Calculated properties

Q: What does rev-vdW-DF2 on r²SCAN+rVV10 geometries give for one Se atom on free-standing monolayer h-BN with a four-atom hole (one N and its three neighbours) (where it lands) (remark: bonds of the sheet break open)?
A: The net spin moment is 2 μB, the magnitude of the strongest oppositely oriented atomic moment, PAW-sphere integration is 0.19 μB and the magnitude of the largest atomic moment in its PAW sphere is 0.47 μB.

Q: What does HSE06 give for Zn on Al's site near the interface of amorphous Al2O3 on amorphous InGa3Zn2O8 (1.3 Å into the amorphous Al2O3 from interface 2, at a site bonded to 4 O) (remark: one site in one model)?
A: The net spin moment of the cell at charge +1 is 0.00 μB, the d_min of the Zn atom (bond to O, q = +1) is 1.852 angstrom and the IAO charge of the Zn atom, charge state +1 is 1.53 e.

Task: estimate the HSE06 result for interstitial Cu in the Si4O5N2/Si(001) interface region (0.0 Å into the Si from interface 2, bonded to 1 H + 1 N + 1 O + 2 Si at charge +1) (remark: one site in one model).
Answer: net spin moment of the cell at charge +1 0.00 μB, d_min of the Cu atom (bond to H, q = +1) 1.787 angstrom and IAO charge of the Cu atom, charge state +1 0.75 e

Task: estimate the HSE06 result for V_O near the HfO2/GaAs(110) interface (0.8 Å into the amorphous HfO2 from interface 1, the upper (110) face of GaAs against HfO2, at a site bonded to 1 Ga + 2 Hf) (remark: one site in one model).
Answer: net spin moment of the cell at charge 0 0.00 μB and shortest Ga-Hf internuclear distance across the vacancy with the defect in charge state 0 3.13 angstrom

Q: What does HSE06 give for a missing Si atom close to the Si3N4/Si(001) heterointerface (3.8 Å into the Si from interface 1, Si coordination 4) (remark: one site in one model; the defect moves or rebonds away from this site; its rebonding leaves an atom further out short of a bond)?
A: The net spin moment of the cell at charge -1 is 1 μB, the R_min(Si-Si) across the vacancy (charge -1) is 2.38 angstrom and the maximum Hirshfeld spin moment on a single atom (Si), charge state -1 is 0.57 μB.

Q: What does HSE06 give for a missing Ge atom close to the HfO2/Ge(001) heterointerface (Ge region, 4.7 Å from its upper (001) boundary with HfO2 (interface no. 1), 4 Ge in the site's first coordination shell) (remark: one site in one model)?
A: The net spin moment of the cell at charge 0 is 0.00 μB and the R_min(Ge-Ge) across the vacancy (charge 0) is 3.19 angstrom.

Q: What does HSE06 give for (N_O + H) near the a-SiO2/a-InGaZnO4 interface (model 2) (6.4 Å into the a-InGaZnO4 from interface 1) (remark: one site in one model; its depth differs with its charge)?
A: The net spin moment of the cell at charge +5 is 1 μB and the maximum Hirshfeld spin moment on a single atom (N), charge state +5 is 0.60 μB.

Task: estimate the HSE06 result for a Ga vacancy near the interface of SiO2 on GaN(1-100) (6.3 Å into the GaN from interface 1, at a site bonded to 4 N) (remark: one site in one model).
Answer: net spin moment of the cell at charge 0 3 μB, R_min(N-N) across the vacancy (charge 0) 3.42 angstrom and maximum Hirshfeld spin moment on a single atom (N), charge state 0 0.64 μB

Task: estimate the HSE06 result for B replacing one Si atom near the interface of the HfO2/Si(001) stack after H addition (0.0 Å inside the amorphous HfO2 layer from interface 1, the top (001) Si face) (remark: one site in one model).
Answer: net spin moment of the cell at charge -2 0.00 μB

Task: estimate the HSE06 result for an O-vacancy defect close to the Al2O3-on-InP(001) interface (InP termination: In) (1.1 Å into the amorphous Al2O3 from interface 1, the upper cation-terminated (001) face of InP against Al2O3, at a site bonded to 2 Al + 1 In) (remark: one site in one model).
Answer: net spin moment of the cell at charge 0 0.00 μB and shortest Al-In internuclear distance across the vacancy with the defect in charge state 0 3.60 angstrom

Q: What does HSE06 give for V_Si near the interface of HfO2-capped SiO2 on Si(001) (Si region, 7.2 Å from its upper (001) boundary with SiO2 (interface no. 1), 4 Si in the site's first coordination shell) (remark: one site in one model)?
A: The net spin moment of the cell at charge 0 is 0.00 μB and the R_min(Si-Si) across the vacancy (charge 0) is 2.96 angstrom.

Task: estimate the HSE06 result for a Ge vacancy near the interface between SiO2 and relaxed Si0.25Ge0.75(001) (z = 3.3 Å into Si0.25Ge0.75, with z = 0 at interface 2, site surrounded by 3 Ge and 1 Si nearest neighbours) (remark: one site in one model).
Answer: net spin moment of the cell at charge -1 1 μB, R_min(Ge-Ge) across the vacancy (charge -1) 2.77 angstrom and maximum Hirshfeld spin moment on a single atom (Si), charge state -1 0.45 μB

Q: What does r2SCAN give for interstitial Mo in a-SiN:H with 20 at.% H (charge 0 e, most stable site in each amorphous cell, cell-averaged) (remark: the glass is a bond-switching model)?
A: The net magnetic moment (spin) is 1 μB.

Q: What does HSE06 give for the Ga vacancy near the interface between Al2O3 and Ga-terminated GaAs(001) (9.0 Å into the GaAs from interface 2, the lower cation-terminated (001) face of GaAs against Al2O3, at a site bonded to 4 As) (remark: one site in one model)?
A: The net spin moment of the cell at charge -3 is 0.00 μB and the R_min(As-As) across the vacancy (charge -3) is 3.48 angstrom.

Task: estimate the HSE06 result for the Si vacancy near the interface of a SiO2 layer on 4H-SiC(1-100) (3-C, 1-O bonded site in 4H-SiC, 1.1 Å from interface 2) (remark: one site in one model; its rebonding leaves an atom further out short of a bond).
Answer: net spin moment of the cell at charge -4 0.00 μB and shortest O-C internuclear distance across the vacancy with the defect in charge state -4 2.85 angstrom

Task: estimate the HSE06 result for an N vacancy near the interface of pseudomorphic Al0.5Ga0.5N on GaN(0001) (1.6 Å into the GaN from interface 1, the Ga face, (0001), of GaN against Al0.5Ga0.5N, at a site bonded to 4 Ga) (remark: one site in one model).
Answer: net spin moment of the cell at charge +2 1 μB, R_min(Ga-Ga) across the vacancy (charge +2) 3.51 angstrom and maximum Hirshfeld spin moment on a single atom (Ga), charge state +2 0.15 μB

Q: What does HSE06 give for V_Ge near the interface of a pseudomorphic Si0.5Ge0.5 epilayer on Si(001) (z = 7.7 Å into Si0.5Ge0.5, with z = 0 at interface 1, site surrounded by 3 Ge and 1 Si nearest neighbours) (remark: one site in one model)?
A: The net spin moment of the cell at charge -1 is 1 μB, the R_min(Ge-Ge) across the vacancy (charge -1) is 2.78 angstrom and the maximum Hirshfeld spin moment on a single atom (Si), charge state -1 is 0.29 μB.

Q: What does HSE06 give for Mo-site Co paired with a neighbouring Se vacancy in free-standing ML 2H-MoSe2 (remark: may be a broken-symmetry spin state; such sites, shapes and spins missed their lab check)?
A: The net spin magnetic moment (q = +1) is 0.0 μB, the net spin magnetic moment (q = 0) is 1 μB and the net spin magnetic moment (q = -2) is 1 μB.

Task: estimate the HSE06 result for V_N near the HfO2/GaN(0001) interface (GaN (000-1) N-face against HfO2, interface 2, 0.9 Å into GaN, site bonded to 3 Ga + 1 Hf) (remark: one site in one model).
Answer: net spin moment of the cell at charge -2 1 μB, shortest Ga-Hf internuclear distance across the vacancy with the defect in charge state -2 2.77 angstrom and maximum Hirshfeld spin moment on a single atom (Hf), charge state -2 0.27 μB

Task: estimate the HSE06 result for Si_Hf near the a-HfO2/a-InGa3Zn2O8 interface (6-coordinated site (all O) in amorphous HfO2, 0.8 Å away from interface 2) (remark: one site in one model).
Answer: net spin moment of the cell at charge 0 0.00 μB, d_min of the Si atom (bond to O, q = 0) 1.727 angstrom and IAO charge of the Si atom, charge state 0 1.64 e

Q: What does r2SCAN give for an interstitial Y in 42% H a-SiC:H (charge +3 e, most stable site in each amorphous cell, cell-averaged) (remark: the glass is a bond-switching model)?
A: The net magnetic moment (spin) is 0.0 μB.

Task: estimate the HSE06 result for a vacant O site with 2 N occupying 2 adjacent O sites, near the amorphous ZrO2/amorphous Al2O3 interface (0.1 Å into the a-Al2O3 from interface 1) (remark: one site in one model; the defect moves or rebonds away from this site).
Answer: net spin moment of the cell at charge 0 0.00 μB

Q: What does HSE06 give for a vacancy on the Ga site near the interface of Al2O3 and As-terminated In0.5Ga0.5As (001) (8.3 Å into the In0.5Ga0.5As from interface 1, the upper As-terminated (001) face of In0.5Ga0.5As against Al2O3, site bonded to 4 As) (remark: one site in one model)?
A: The net spin moment of the cell at charge -3 is 0.00 μB and the R_min(As-As) across the vacancy (charge -3) is 3.44 angstrom.

Task: estimate the HSE06 result for Al on Si's site near the interface of Si3N4 on the polar faces of Al0.25Ga0.75N (2.6 Å into the amorphous Si3N4 from interface 1, the metal face, (0001), of Al0.25Ga0.75N against Si3N4, at a site bonded to 4 N) (remark: one site in one model; the defect moves or rebonds away from this site).
Answer: net spin moment of the cell at charge +1 0.00 μB, d_min of the Al atom (bond to N, q = +1) 1.756 angstrom and IAO charge of the Al atom, charge state +1 1.02 e